Computed values

When Sr2AgPdNi7Au (P-6m2) is calculated with WC (remark: doubtful: it includes the strain energy of another functional's geometry), the E_form is -0.03 eV/atom.
We ran DFT (r2SCAN) on a neutral v_W center in TaWMo5 (I4mm) (35-atom supercell, elemental reference states) and found that its formation energy is 4.00 eV.